Simulation summary

| Compound | Symmetry | Case | Method | Remark | ΔE$_{sub}$ [eV] |
|---|---|---|---|---|---|
| YZnIn$_{2}$ | #123 | La-on-Y substitution (La$_{\mathrm{Y}}$), 1 out of 8 | DFT (PBEsol) | - | 0.3 |
| NiAs-type titanium monoselenide | - | In-on-Ti substitution (In$_{\mathrm{Ti}}$), 1 out of 18 | r²SCAN+D3(BJ) | doubtful: it includes the strain energy of another functional's geometry | 3.3 |
| SnGe11 | P-4m2 | P substituting for Ge (site 1 of 6), 1 in 44 | DFT (r2SCAN) | doubtful | 0.5 |
| Ti$_{3}$ZnAl | #15 | Hg-on-Al substitution (Hg$_{\mathrm{Al}}$), 1 out of 6 | BEEF-vdW | doubtful: it includes the strain energy of another functional's geometry | 1.1 |
| ZnGaAsS | #160 | In-on-Ga substitution (In$_{\mathrm{Ga}}$), 1 out of 13 | r²SCAN+D3(BJ)-ATM+SOC | doubtful: it includes the strain energy of another functional's geometry | 0.5 |
| CdAt$_{3}$ | #5 | Te-on-At substitution (Te$_{\mathrm{At}}$) (site 1 of 4), 1 out of 24 | r²SCAN+rVV10 | doubtful: it includes the strain energy of another functional's geometry | 1.4 |
| purple plague (AuAl$_{2}$) | #225 | Cd-on-Au substitution (Cd$_{\mathrm{Au}}$), 1 out of 8 | r²SCAN+D3(BJ) | doubtful: it includes the strain energy of another functional's geometry | 2.2 |
| Cu$_{3}$SbS$_{4}$ | #215 | Zn-on-Cu substitution (Zn$_{\mathrm{Cu}}$), 1 out of 12 | BEEF-vdW | doubtful: it includes the strain energy of another functional's geometry | -0.8 |